## tellurobismuthite (Bi2Te3), O_{Te}, 6c site, 3 Bi and 2 Te neighbors at an average distance of 3.36 Å
DD-RSH-CAM results
shortest O–Bi bond length, q = 0: 2.29 Å
O off-site displacement, q = 0: 1.22 Å